Simulation summary

| formula | space group | system | functional | remark | computed E_g [eV] |
|---|---|---|---|---|---|
| BiGaWO₆ | P312, #149 | - | r2SCAN | doubtful: two programs disagree under PBEsol | 1.9 |
| LaAu₂AlO₄ | C2/m, #12 | - | DSH | - | 2.6 |
| Na3AlF6 | I4/mmm | - | HSE06 | - | 7.4 |
| Ru4CoAu4 | I4/mmm | -1.2% biaxial strain in the (100) plane | HSE06 | - | 0.0 |
| Cs₂SnF₂Br₄ | C2/m, #12 | - | HSE06 | - | 3.8 |
| FeNi₄ | I4/m, #87 | - | PBEsol | - | 0.0 |
| VAu₂ | Cmcm, #63 | -1.5% biaxial strain in the (001) plane, other dimensions held | PBEsol | - | 0.0 |
| CaGeS2O8 | R-3m | - | HSE12s | - | 5.2 |